According to vdW-DF2, RbCdInI4Br2 (C2) (+1.5% biaxial strain in the (001) plane) (remark: doubtful: it relaxed to a cell whose proportions differ from the given one's by over 8%) has a mean atomic volume of 45.1 Å^3/atom.

According to EAM (force field), orthorhombic Fe$_2$PtNi$_9$ (Cmmm, #65) has a lowest zone-center optical phonon frequency (negative if imaginary) of 69.10 1/cm.

According to HSE06+D3, trigonal Sn$_4$HfS$_4$Se$_6$ (P3m1, #156) (with the lattice vectors of Sn$_4$GeS$_4$Se$_6$) has a calculated lowest direct bandgap of 1.811 eV and a harmonic mean of the directional hole effective masses of 0.530 mₑ.

At the HSE06 hybrid DFT level, MoP2 (Cmc21) (+1.5% uniaxial strain along [100], other dimensions held) shows a DOS near E$_F$ (about ±0.2 eV) of 0.125 states/eV per atom, a strain energy of 3.525 meV atom⁻¹ and a uniaxial stress (+ tensile, − compressive) of 5.068 GPa.